Computed values

1. tetragonal ZrO2(001)/MgAl2O4(100) heterointerface: r2SCAN+rVV10 with HSE06 band edges valence band offset (film relative to the substrate) 0.92 eV, conduction band offset (film relative to the substrate) -0.66 eV
2. Ru in Co at 400 K: r²SCAN free energy of grain boundary segregation -0.360 eV, E_seg,min -0.666 eV, misfit volume ΔV 4.361 Å^3